Calculated properties

gas-phase abstraction Cu(P(CH3)3)Cp + CH3 → Cu(P(CH2)(CH3)2)Cp + CH4 / transition-state theory with Eckart tunneling on PW6B95-D3(BJ)//ωB97X-D3(BJ) (remark: not checked against measurements) / log10 rate constant (cm3 molecule-1 s-1, 100 °C, high-P limit): -18.0 / log10 rate constant (cm3 molecule-1 s-1, 200 °C, high-P limit): -17.2 / log10 rate constant (cm3 molecule-1 s-1, 300 °C, high-P limit): -16.5 / log10 rate constant (cm3 molecule-1 s-1, 400 °C, high-P limit): -16.0
the gas-phase oxidative addition RhH(PF3)3 + NH3 → RhH2(NH2)(PF3)3 / transition-state theory with Eckart tunneling on PW6B95-D3(BJ)//ωB97X-D3(BJ) (remark: the same calculation in ωB97M-V missed its lab check on rates; in ωB97M-V at 300 °C it's limited by the product's own Gibbs energy, so only an upper bound; a species has a lower, rearranged form; needs a change of spin, so may be far slower; may be far slower at low pressure; a path in another spin may be far faster; a species is a high-lying triplet, not what would really form) / common logarithm of the limiting high-pressure second-order rate constant in cm³/(molecule·s) at 100 °C via the singlet pathway: -49.3 / common logarithm of the limiting high-pressure second-order rate constant in cm³/(molecule·s) at 200 °C via the singlet pathway: -41.2 / common logarithm of the limiting high-pressure second-order rate constant in cm³/(molecule·s) at 300 °C via the singlet pathway: -35.9 / common logarithm of the limiting high-pressure second-order rate constant in cm³/(molecule·s) at 400 °C via the singlet pathway: -32.1
SnCl₄ + SiH(CH₃)₃ → SnHCl₃ + SiCl(CH₃)₃ (gas-phase ligand exchange) / transition-state theory with Eckart tunneling on r2SCAN-D4//ωB97X-D3(BJ) (remark: not checked against measurements) / log10 rate constant (cm3 molecule-1 s-1, 100 °C, high-P limit): -28.6 / log10 rate constant (cm3 molecule-1 s-1, 200 °C, high-P limit): -25.6 / log10 rate constant (cm3 molecule-1 s-1, 300 °C, high-P limit): -23.6 / log10 rate constant (cm3 molecule-1 s-1, 400 °C, high-P limit): -22.2
the gas-phase protolysis SiH3N(CH3)2 + H2O2 → SiH3OOH + HN(CH3)2 / transition-state theory with Eckart tunneling on PW6B95-D3(BJ)//ωB97X-D3(BJ) (remark: the same calculation in ωB97M-V missed its lab check on rates) / log10 rate constant (cm3 molecule-1 s-1, 100 °C, high-P limit): -21.0 / log10 rate constant (cm3 molecule-1 s-1, 200 °C, high-P limit): -19.7 / log10 rate constant (cm3 molecule-1 s-1, 300 °C, high-P limit): -18.7 / log10 rate constant (cm3 molecule-1 s-1, 400 °C, high-P limit): -18.0
homogeneous gas-phase protolytic reaction between Si(OCH₃)₄ and N₂H₄ producing Si(NHNH₂)(OCH₃)₃ and CH₃OH / transition-state theory with Eckart tunneling on r2SCAN-D4//ωB97X-D3(BJ) (remark: the same calculation in ωB97M-V missed its lab check on rates) / log10 rate constant (cm3 molecule-1 s-1, 100 °C, high-P limit): -28.6 / log10 rate constant (cm3 molecule-1 s-1, 200 °C, high-P limit): -25.7 / log10 rate constant (cm3 molecule-1 s-1, 300 °C, high-P limit): -23.8 / log10 rate constant (cm3 molecule-1 s-1, 400 °C, high-P limit): -22.3
bimolecular oxidative-addition reaction between IrH(CO)₃(g) and SiH₂Cl₂(g) producing IrH(SiH₂Cl)Cl(CO)₃(g) / transition-state theory with Eckart tunneling on r2SCAN-D4//ωB97X-D3(BJ) (remark: the same calculation in ωB97M-V missed its lab check on rates; may be far slower at low pressure) / log10 rate constant (cm3 molecule-1 s-1, 100 °C, high-P limit): -22.8 / log10 rate constant (cm3 molecule-1 s-1, 200 °C, high-P limit): -21.3 / log10 rate constant (cm3 molecule-1 s-1, 300 °C, high-P limit): -20.3 / log10 rate constant (cm3 molecule-1 s-1, 400 °C, high-P limit): -19.6
homogeneous gas-phase protolytic reaction between IrH(PF₃)₄ and HCl producing IrCl(PF₃)₄ and H₂ / transition-state theory with Eckart tunneling on PW6B95-D3(BJ)//ωB97X-D3(BJ) (remark: the same calculation in ωB97M-V missed its lab check on rates; a lower saddle may exist) / log10 rate constant (cm3 molecule-1 s-1, 100 °C, high-P limit): -37.0 / log10 rate constant (cm3 molecule-1 s-1, 200 °C, high-P limit): -31.9 / log10 rate constant (cm3 molecule-1 s-1, 300 °C, high-P limit): -28.5 / log10 rate constant (cm3 molecule-1 s-1, 400 °C, high-P limit): -26.2
gas-phase oxidative addition Pt(CH3)2(cod) + Cl2 → Pt(CH3)2(cod)Cl2, cod: 1,5-cyclooctadiene / transition-state theory with Eckart tunneling on r2SCAN-D4//ωB97X-D3(BJ) (remark: the same calculation in ωB97M-V missed its lab check on rates; may be far slower at low pressure) / log10 rate constant (cm3 molecule-1 s-1, 100 °C, high-P limit): -21.6 / log10 rate constant (cm3 molecule-1 s-1, 200 °C, high-P limit): -19.9 / log10 rate constant (cm3 molecule-1 s-1, 300 °C, high-P limit): -18.8 / log10 rate constant (cm3 molecule-1 s-1, 400 °C, high-P limit): -18.0